We ran OFR2 on MoN4RuTi2 (P-6m2, hexagonal) and found that its density of states within about 0.2 eV of the Fermi level is 0.542 states/eV per atom.